Computed values

Formula, Symmetry, Case, Method, Calculated largest Eg near the Fermi energy [eV], Calculated E_gap (HOMO-LUMO) [eV], experiment
cadmium metastannate, P2₁/m, "substitutional In impurity at the Sn site, 1 of 6 replaced", r2SCAN meta-GGA, 1.340, 0.000, undoped CdSnO3 (perovskite): band gap 3.0 eV
layered RhLiO₂, -, -, HSE06 hybrid DFT, 3.363, 3.363, -